DFT results

formula	symmetry	functional	bulk modulus [GPa]
tetragonal BaIrZn	P4/nmm	DFT (r2SCAN)	44
Ta3Ir4Al2Sb3	P4/mmm	r2SCAN+rVV10	189
hexagonal Tl₃Hf₂Zr₄N₄	P6̄m2	DFT (r2SCAN)	148
hexagonal Co₂HfSi	P6₃/mmc	DFT (r2SCAN)	183